Calculated properties

La₂Cu₃ZnSn₄ in P4̄m2, ε_biax = +1.5% in the (001) plane | r2SCAN | volume: 22.2 A^3/atom
C₆H₇N₃O₃ in P2₁/c, (001)-plane biaxial strain: +1.6%, cell clamped out of plane | HSE06+D3(BJ) (remark: doubtful) | hole effective mass (harmonic mean over directions): 5.688 m_e
MnFe₂SiGe in Pm | PBEsol | total magnetic moment per atom: 0.94 μ_B/atom
CaCoNiGe2 in P42/mmc | MACE-MPA-0 (machine-learned potential) | Voigt–Reuss–Hill shear modulus: 44.34 GPa | E_VRH: 114.4 GPa | single-crystal elastic constant C11: 150.3 GPa | single-crystal elastic constant C12: 37.51 GPa | single-crystal elastic constant C13: 75.62 GPa | single-crystal elastic constant C33: 146.2 GPa
MgAl₃ in I4/mmm, same cell size and shape as VAl₃ | HSE06 | calculated bandgap energy: 0.00 eV
ThCuPO in P4/nmm | LAK | average DOS within approximately ±0.2 eV of the Fermi level: 0.031 states/eV per atom
BaInVF₆ in P3m1, ↑↑↓ | HSE12 | largest on-site spin moment: 1.539 μ_B | energy relative to the ferromagnetically initialized solution: -0.014 meV per V atom
CaInGaTe₄ in I4̄ | r2SCAN | hole effective mass (harmonic mean over directions): 0.489 m_e
Ir4HgGa3 in P4/mmm | LDA (remark: doubtful: it includes the strain energy of another functional's geometry) | formation enthalpy: -0.16 eV per atom
Mg₃Zn₃Se₅Te in P3m1 | HSE06 | calculated bandgap energy: 1.73 eV
AlGaP₂Te₄Se₄ in P1, under uniaxial strain of +1% in the [100] direction, other dimensions fixed | HSE06 | CBM effective mass: 0.62 m_e
K₂PdHg₂Cl₈ in C2/m | HSE06 | a-axis lattice constant: 11.36 angstrom | cell length b: 6.914 angstrom | cell parameter along the c axis: 10.12 angstrom | density ρ: 3.789 g/cm3 | avg. NN distance r_NN: 2.467 angstrom | cell angle beta (conventional cell): 106.5 deg